| Formula | System | Method | Remark | Mean bond length of N bound to 5 cations (at the surface) [Å] | Mean Bader charge of N bound to 5 cations (at the surface) [e] |
|---|---|---|---|---|---|
| free-standing rs-AlN(100) (bulk space group Fm-3m, thickness of 8 cation layers) | unpassivated | r2SCAN+rVV10 | not checked against measurements | 2.02 | -2.43 |
| free-standing rs-GaN(100) (bulk space group Fm-3m, thickness of 12 cation layers) | unpassivated | r2SCAN+rVV10 | not checked against measurements | 2.11 | -1.65 |